Calculated properties

## tetragonal MgRuGa (I4mm)
DFT (r2SCAN) results
net magnetization: 0.00 μB/atom